Simulation summary

Compound  Symmetry  Functional  Magnetic moment [μB/atom]
trigonal zinc nickel telluride (Zn₃NiTe₅)  P3  r²SCAN+rVV10  0.00
Ga2SnO3  Pm  r²SCAN+rVV10  0.00
tetragonal NaAgXeO₂  I4₁/amd  r²SCAN  0.00
monoclinic molybdenum manganese iron silicide (Mo₄MnFe₃Si₄)  Pm  r²SCAN  0.00
monoclinic lanthanum vanadium oxide (La₂VO₅)  P2₁/c  r²SCAN+U  0.00
trigonal gallium boride (Ga₂B)  P-3m1  r²SCAN  0.00
triclinic manganese ruthenium silicide (MnRu₃Si₄)  P1  r²SCAN  0.00
trigonal Mg₃Sb₂As₄  P-3m1  r²SCAN+rVV10  0.00
cubic intermetallic RbSrBi₆  Fm-3m  r²SCAN+rVV10  0.00
YZrNi2Si2  P63/mmc  r²SCAN  0.00
CuAl3O6  P21/c  r²SCAN  0.00
monoclinic Ge₃As₆S  C2/m  r²SCAN+rVV10  0.00
Ba3La2Sb4  P21/m  r²SCAN  0.00
tetragonal tantalum iridium indium boride (TaIr₁₂In₃B₂)  P-4m2  r²SCAN  0.00
ZrGaGe6  Pmma  r²SCAN  0.00
tetragonal potassium thallium cobalt sulfide (KTl₃Co₈S₈)  P4/mmm  r²SCAN  0.00